First-principles data

| compound | space group | system | theory | result |
|---|---|---|---|---|
| Cl2Cs2F4Rh | I4/mmm, #139 | - | SevenNet-l3i5 (machine-learned potential) | cell volume per atom 24.7 Å3/atom |
| CGeSi8 | Imm2, #44 | P(Si) defect (site 5 of 8), on 1 of 40 sublattice sites | r2SCAN+SOC | density of states within about 0.4 eV of the Fermi energy 0.126 states/eV per atom |